hybrid DFT (HSE06) run on Ag4Be8Si3O16 in #164 finished: average volume per atom = 9 Å³/atom